Calculated properties

When CeAg3Sb2 in P-3m1 is calculated with LDA, the magnetic moment is 0.16 μB/atom.
When RuPt6Ni in P4/mmm is calculated with HSE, the magnetic moment is 0.79 μB/atom.
When LaNi2S4 in I41/a (spins ferromagnetic) is calculated with TASK, the magnetic moment is 0.14 μB/atom.
When tetragonal RuTiTaO₆ in P4₂nm (-1.5% equibiaxial strain in (001)) is calculated with r²SCAN, the magnetic moment is 0.11 μB/atom.
When monoclinic MnIrZn₄ in C2/m (+0.5% axial strain in the [100] direction) is calculated with r²SCAN, the magnetic moment is 0.00 μB/atom.
When monoclinic MgBeMn₂Te₄ in Cm (+4.5% axial strain in the [010] direction) is calculated with r²SCAN, the magnetic moment is 0.00 μB/atom.
When orthorhombic UIrSi₂ in Immm is calculated with PBEsol+SOC (remark: doubtful), the magnetic moment is 0.26 μB/atom.
We ran r²SCAN on MnFeHfGa2 in I-4m2 and found that its magnetic moment is 0.99 μB/atom.